First-principles data

1. (0001) face of wurtzite-structure ZnO after hydroxylation, carrying 5.6 OH bridges per nm², surface Zn atom (bonded to 3 O, and to N of the adsorbate; 1.3 Å below the adsorbate-free surface's top heavy atom; one of 3 alike) beside the adsorbed product of the step OH* + N2H4 → NHNH2* + H2O, 0.92 nm⁻² coverage: r2SCAN ΔSCF on r2SCAN+rVV10 geometries (remark: the slab has an unscreened polarization field; the product may have lower forms) final-state (screening) part of the Zn 2p3/2 shift (relative to the substrate's own line) 0.06 eV